DFT results

Calculations on NH3 adsorbed on Ru(0001) precovered with 1.3 chd per nm² (1.59 nm² cell, chd: 1,3-cyclohexadiene) with rev-vdW-DF2 (remark: the search may have missed a lower arrangement of the layer) yield a nearest-neighbour N_ads–Ru_surf distance of 2.20 Å and a d$_{max}$(N-H) within the adsorbate of 1.03 Å.
With r²SCAN+rVV10, we obtain for MeNH2 adsorbed on bare RuAl(110) (molecularly adsorbed at 1.00 per nm²) a shortest interfacial N-Ru bond, adsorbate N to substrate Ru of 2.22 Å, a maximum change in C–N bond length upon adsorption of 0.014 Å, a maximum change in C–H bond length upon adsorption of -0.007 Å and a maximum change in N–H bond length upon adsorption of 0.003 Å.